First-principles data

Sr3Ir4Ga4 [I-43m] by r²SCAN → 5d-projected electron count per Ir site in the occupied bands 8.2, occupied Ir 5d band centre relative to EF -2.57 eV, 4s-projected electron count per Ga site in the occupied bands 1.4, occupied Ga 4s band centre relative to EF -6.60 eV, 4p-projected electron count per Ga site in the occupied bands 2.4, occupied Ga 4p band centre relative to EF -2.67 eV
PdCuAg [Cmcm] by r²SCAN → 4d-projected electron count per Pd site in the occupied bands 9.5, occupied Pd 4d band centre relative to EF -2.41 eV, 3d-projected electron count per Cu site in the occupied bands 9.8, occupied Cu 3d band centre relative to EF -2.36 eV, 4d-projected electron count per Ag site in the occupied bands 9.9, occupied Ag 4d band centre relative to EF -4.67 eV
Ba2CoF6 [C2/m] by r2SCAN+U → 5p-projected electron count per Ba site in the occupied bands 5.9, normalized first moment of the occupied Ba 5p projected density of states about the VBM -11.23 eV, 3d-projected electron count per Co site in the occupied bands 7.2, normalized first moment of the occupied Co 3d projected density of states about the VBM -2.14 eV, 2p-projected electron count per F site in the occupied bands 5.8, normalized first moment of the occupied F 2p projected density of states about the VBM -3.68 eV
AgPd4Te8 [F-43m] by r2SCAN+rVV10 → 5p-projected electron count per Te site in the occupied bands 4.2, occupied Te 5p band centre relative to EF -3.28 eV
Cu2PtGa [P4/mmm] by r²SCAN → 3d-projected electron count per Cu site in the occupied bands 9.7, occupied Cu 3d band centre relative to EF -3.29 eV, 5d-projected electron count per Pt site in the occupied bands 9.1, occupied Pt 5d band centre relative to EF -4.00 eV, 4s-projected electron count per Ga site in the occupied bands 1.3, occupied Ga 4s band centre relative to EF -7.53 eV
RhGaGe [F-43m] by r²SCAN → 4s-projected electron count per Ge site in the occupied bands 1.4, occupied Ge 4s band centre relative to EF -8.87 eV, 4p-projected electron count per Ge site in the occupied bands 2.5, occupied Ge 4p band centre relative to EF -3.79 eV
Rb2NaInF6 [Fm-3m] by r²SCAN → 4p-projected electron count per Rb site in the occupied bands 6.0, normalized first moment of the occupied Rb 4p projected density of states about the VBM -6.64 eV, 5s-projected electron count per In site in the occupied bands 0.4, normalized first moment of the occupied In 5s projected density of states about the VBM -3.47 eV, 5p-projected electron count per In site in the occupied bands 0.6, normalized first moment of the occupied In 5p projected density of states about the VBM -1.99 eV
ZrCuGeAs [P4/nmm] by r²SCAN → 4d-projected electron count per Zr site in the occupied bands 3.2, occupied Zr 4d band centre relative to EF -3.07 eV, 3d-projected electron count per Cu site in the occupied bands 9.7, occupied Cu 3d band centre relative to EF -3.75 eV, 4s-projected electron count per Ge site in the occupied bands 1.3, occupied Ge 4s band centre relative to EF -9.01 eV
Mg5PdAu2Sn2 [P4/mbm] by r²SCAN → 5p-projected electron count per Sn site in the occupied bands 3.3, occupied Sn 5p band centre relative to EF -2.87 eV
TiPt9Zn2 [P4/mmm] by r²SCAN → 3d-projected electron count per Ti site in the occupied bands 2.8, occupied Ti 3d band centre relative to EF -2.98 eV, 5d-projected electron count per Pt site in the occupied bands 9.0, occupied Pt 5d band centre relative to EF -3.50 eV, 3d-projected electron count per Zn site in the occupied bands 10, occupied Zn 3d band centre relative to EF -7.04 eV
Y2Rh3IrSi4 [P-4m2] by r²SCAN → 4d-projected electron count per Y site in the occupied bands 2.1, occupied Y 4d band centre relative to EF -2.81 eV, 4d-projected electron count per Rh site in the occupied bands 8.4, occupied Rh 4d band centre relative to EF -3.29 eV, 5d-projected electron count per Ir site in the occupied bands 8.1, occupied Ir 5d band centre relative to EF -3.53 eV
Ba2In5Ge3 [P-4m2] by r²SCAN → 5p-projected electron count per Ba site in the occupied bands 6.0, occupied Ba 5p band centre relative to EF -14.41 eV, 5s-projected electron count per In site in the occupied bands 1.2, occupied In 5s band centre relative to EF -5.77 eV, 5p-projected electron count per In site in the occupied bands 2.2, occupied In 5p band centre relative to EF -3.26 eV